Computed values

crystal & symmetry & system & theory & remark & result \\
\hline
Cu2O(100) with 5.6 bridging OH per nm² (a model of copper's native oxide) & - & reaction [C6H6N]* + HfCl4 → Cl* + [C6H6N]HfCl3 at a full inhibitor layer of aniline (bound by aniline + OH* → C6H6N* + H2O; 4.2 per nm²), 1.43 nm² cell & optB88-vdW//r2SCAN+rVV10 & not checked against measurements; in the adsorbed product the ligand only bridges to the surface & reaction energy with the products still adsorbed, referenced to the separated reactants 0.53 eV \\
CuAl2 & I4/mcm & Ru on Cu's site, rich limits set by the pure elements or spontaneous vacancies, ignoring other compounds & PBEsol on r2SCAN geometries & not checked against measurements & Ru impurity formation energy in the Cu-rich limit, referenced to bulk Ru -0.74 eV; Ru impurity formation energy in the Al-rich limit, referenced to bulk Ru -1.27 eV \\
gaseous ZnEt2(NHMe2) & - & name: (dimethylamine)diethylzinc & ωB97M-V//ωB97X-D3(BJ) & - & change in cation energy upon geometry optimization from the neutral structure -0.87 eV \\
h-BN & P6$_3$/mmc & point defect V$_\text{B}$, at the measured lattice, charge -2, spin 1/2, about Cs symmetry, nucleus: B with 3 N at 1.39 to 1.47 Å, 1.39 Å from the atom with the most spin, mean of 2 alike & HSE & - & nuclear quadrupole coupling constant of ¹¹B 3.56 MHz; EFG asymmetry (V$_{xx}$ − V$_{yy}$)/V$_{zz}$ 0.40; N↑ − N↓ in the atom's Voronoi cell -0.004 electrons; s-orbital spin population in the atom's PAW sphere -0.002 electrons; p-orbital spin population in the atom's PAW sphere -0.008 electrons \\